r2SCAN run on InNi3H (Pm-3m), element: H finished: energy above rivals once emptied of H = 71 meV per atom
r2SCAN run on SnTi3H (Pm-3m), element: H finished: energy above rivals once emptied of H = 41 meV per atom
r2SCAN run on Na2CdH4 (Ama2), element: H finished: energy above rivals once emptied of H = 51 meV per atom
r2SCAN run on Rh10Mg2H3 (P-3m1), element: H finished: energy above rivals once emptied of H = 12 meV per atom